DFT results

Task: estimate the r2SCAN+rVV10 result for a surface Si atom (bonded to 4 Ti and 3 Si, and to Ge of the adsorbate; 0.1 Å below the adsorbate-free surface's top heavy atom; one of 2 alike) beside intact adsorbed GeH4 on bare C54-phase TiSi₂(001) (coverage 0.64 per nm²) (remark: the thin slab distorts; the surface is metastable, as it has a lower form; partly dissociated, with a bond stretched by over 18%; at best metastable, as a reacted form is lower).
Answer: min. Si-Ti bond distance 2.48 Å, maximum Si–Ti bond length 2.82 Å, smallest bond length d(Si–Si) 2.53 Å, maximum bond distance r_max(Si–Si) 2.58 Å and r(Si_surf–Ge_ads) 2.68 Å